DFT results

With r²SCAN, we obtain for the (101) surface of CaWO4 (I41/a) (14.2 Å film) (remark: doubtful: the cell isn't fully relaxed) an ionization potential (IP) of 6.39 eV.
With rev-vdW-DF2, we obtain for Te$_{Se}$ (q = 0) (site 4 of 6) in ZrTiSe$_{3}$Te (Pm, #6) (calculated in a cell of 24 atoms) a D(E) averaged from about 0.4 eV below to about 0.4 eV above E$_{F}$ of 0.350 states/eV per atom.
Calculations on Co$_{Pd}$ in MgTiPdIn (P4mm, #99) (12.5% Co doping) with r2SCAN+rVV10 yield a D(E) averaged from about 0.4 eV below to about 0.4 eV above E$_{F}$ of 0.681 states/eV per atom.
Calculations on Ta$_{Ca}$ in CaRh$_{3}$Sn$_{2}$ (P6mm, #183) (1 of 6 replaced) with GGA-PBEsol yield a D(E) averaged from about 0.4 eV below to about 0.4 eV above E$_{F}$ of 0.497 states/eV per atom.
Calculations on a neutral S-on-Ge antisite in CuCrGeS4 (C2/m) (28-atom cell) with SCAN+rVV10 yield a net μ$_{spin}$ per cell of 0.000 μ_B and a largest on-site spin moment of 2.801 μ_B.
With LDA, we obtain for TiSnSi$_{2}$O$_{8}$ (Pmmm, #47) (remark: doubtful: it includes the strain energy of another functional's geometry) a heat of formation of -2.71 eV per atom.
Calculations on the (100) face of nickel(II) antimonate (P4$_{2}$/mnm, #136) (7.0 Å slab) with r²SCAN yield an electron affinity (EA) of 6.25 eV.
With r²SCAN, we obtain for a neutral P interstitial in Sc8P3Te3S (R-3m) (30-atom cell, from the pure elements) a formation energy E$_{f}$ of -3.82 eV.
With r²SCAN, we obtain for Li$_{Mg}$ (next to 2 Ag, 9 Mg and 3 Rh) in Mg$_{3}$RhAg (C2/c, #15) (1 of 18 replaced) an energy of substitution of 0.28 eV.
Calculations on KNaTl$_{2}$Cl$_{8}$ (I$\bar{4}$, #82) with GGA-PBEsol yield a transverse sound velocity v$_{t}$ of the polycrystalline aggregate of 1.127 km/s and a θ$_{D}$ from elastic constants of 124.3 K.
Calculations on minium (lead tetroxide) with HSE yield a calculated widest band gap in the vicinity of the Fermi level of 2.096 eV and a calculated energy of the lowest unoccupied state relative to the highest occupied state of 2.096 eV. Experiment gives it a band gap of 2.1 eV (n-type).
Calculations on a neutral Se vacancy (next to 1 Ga and 3 Mn) in CuMn4GaSe8 (I-4m2) (28-atom cell) with r²SCAN yield an average nearest-neighbor outward relaxation at the defect site of 0.013 Å and a largest displacement of a host atom of 0.470 Å.